We ran transition-state theory on ωB97M-V//r2SCAN+rVV10 on the reaction O-H* + HfI4 → O-HfI3* + HI at a full inhibitor layer of trimethoxy(propyl)silane (bound by Si(nPr)(OMe)3 + H* → SiC5H13O2* + CH4O; 2.8 per nm²), less one molecule per cell, on amorphous SiO2 with 4.1 OH per nm² (1.45 nm² cell, gas at 10 Pa) (remark: not checked against measurements; one patch of a glass that a learned potential made; the slab has a lower form; with estimated vibrations) and found that its Arrhenius activation energy of the reaction from the adsorbed state (250 °C) is 0.74 eV, its log10 of the rate constant of the reaction from the adsorbed state in s⁻¹ (250 °C) is 6.0, its log10 of the reverse rate constant in s⁻¹ (250 °C) is 8.1 and its log10 of the reaction probability per collision (250 °C) is 0.0.

We ran transition-state theory on optB88-vdW//r2SCAN+rVV10 on the reaction N-H* + SiH4 → N-SiH3* + H2 on amorphous Si<sub>3</sub>N<sub>4</sub> film surface with NH<sub>2</sub> and NH site densities of 4.3 and 4.3 nm⁻², respectively (A = 1.16 nm², P = 10 Pa) (remark: r2SCAN+rVV10 missed its lab check on sticking probabilities; its edge-sharing tetrahedra may be unusually reactive; one patch of a glass that a learned potential made; the saddle may be that of another motion; the slab has a lower form) and found that its Arrhenius activation energy of the reaction from the adsorbed state (250 °C) is 1.48 eV, its log10 of the rate constant of the reaction from the adsorbed state in s⁻¹ (250 °C) is -3.3, its log10 of the reverse rate constant in s⁻¹ (250 °C) is -9.2 and its log10 of the reaction probability per collision (250 °C) is -14.9.

When the reaction O-H* + HfCp2Cl2 → O-Hf(C5H5)Cl2* + CpH (HfCp2Cl2 = dichlorobis(cyclopentadienyl)hafnium) at a full inhibitor layer of acetic acid (bound by AcOH + OH* → C2H3O2* + H2O; 6.7 per nm²), less one molecule per cell, on amorphous HfO<sub>2</sub> with 6.7 OH/nm² (A = 1.19 nm², P = 10 Pa) is calculated with transition-state theory on HSE06-D3(BJ)//r2SCAN+rVV10 (remark: not checked against measurements; a surface atom is drawn up, over an unknown barrier; from a constrained structure, not a true saddle; one patch of a glass that a learned potential made; the true top may be higher; with estimated vibrations), the Arrhenius activation energy of the reaction from the adsorbed state (250 °C) is 1.63 eV, the log10 of the rate constant of the reaction from the adsorbed state in s⁻¹ (250 °C) is -4.1, the log10 of the reverse rate constant in s⁻¹ (250 °C) is -3.4 and the log10 of the reaction probability per collision (250 °C) is -14.9.

When the reaction Ru(tmm)(CO)3 → Ru(tmm)(CO)2* + CO* (Ru(tmm)(CO)3 = tricarbonyl(trimethylenemethane)ruthenium) at a full inhibitor layer of N,N-dimethylaniline (bound by PhNMe2 → C8H10N* + ½ H2; 2.2 per nm²), less one molecule per cell, on clean TiN(100) surface (A = 1.78 nm², P = 10 Pa) is calculated with transition-state theory on r2SCAN+rVV10 (remark: not checked against measurements; its electronic state is in doubt; with estimated vibrations), the Arrhenius activation energy of the reaction from the adsorbed state (250 °C) is 0.39 eV, the log10 of the prefactor of the reaction from the adsorbed state in s⁻¹ (250 °C) is 13.1, the log10 of the rate constant of the reaction from the adsorbed state in s⁻¹ (250 °C) is 9.4, the log10 of the reverse rate constant in s⁻¹ (250 °C) is 7.8 and the log10 of the forward rate per site in s⁻¹, ignoring the reverse reaction (250 °C) is 4.0.